monoclinic Cd₂HgMgTe₄ (Cm) was studied in DFT-HSE06, where its mean electron mass equals 0.10 electron masses. Within DFT-r2SCAN, Ag3NbSe2Te2 (Fmm2) is found to have a mean electron mass of 0.64 electron masses. Within DFT-HSE06, tetragonal AuCs₂H₅ (I4mm) (-2% biaxial strain in the (001) plane) is found to have a mean electron mass of 0.72 electron masses. Within HLE17, cubic Cl₆Cs₂RhTl (Fm3̄m) is found to have a mean electron mass of 0.62 electron masses. tetragonal BeMg₃S₄ (I4̄2m) (on the lattice of BeCd3S4) was studied in GLLB-SC, where its mean electron mass equals 0.30 electron masses. triclinic C₆H₁₂Te₂ (P1̄) was studied in HSE06+D3, where its mean electron mass equals 1.80 electron masses. BaZrN2 (P4/nmm) (-1.5% uniaxial strain along [001]) was studied in DFT-PBEsol, where its mean electron mass equals 0.25 electron masses. Within DFT-r2SCAN, orthorhombic Nb₂O₅ (Pmma) is found to have a mean electron mass of 0.56 electron masses. As measured, Nb2O5 (α) has an electron mass of 4 m_e (oxygen-deficient, n-type, Seebeck effect). Within DFT-r2SCAN, trigonal Ce₂HfO₆ (P3̄m1) (-3% uniaxial strain along [0001], other dimensions held) (remark: doubtful) is found to have a mean electron mass of 4.02 electron masses. triclinic HfMo₂O₁₀Ti (P1̄) (+1.6% uniaxial strain along [001]) was studied in DFT-HSE06, where its mean electron mass equals 0.98 electron masses. Within DFT-PBEsol, rhombohedral F₁₂MnPbTl₄ (R3̄m) (at 6 GPa) is found to have a mean electron mass of 7.03 electron masses. Within MS1, orthorhombic C₄H₆I₂N₂Zn (Cmcm) (at 2 GPa) (remark: doubtful) is found to have a mean electron mass of 2.08 electron masses. Within DFT-r2SCAN, tetragonal zircon BiO₄V (I4₁/amd) (+1.6% biaxial strain in the (100) plane) (remark: doubtful) is found to have a mean electron mass of 1.29 electron masses. trigonal BiFO (P3m1) was studied in PBEsol+D3(BJ), where its mean electron mass equals 1.70 electron masses. Within SCAN+rVV10, monoclinic AgAuO₂Pb (C2/c) is found to have a mean electron mass of 0.42 electron masses. Within rMGGAC, monoclinic C₅FeS₅ (C2/c) (at 6 GPa) is found to have a mean electron mass of 3.25 electron masses.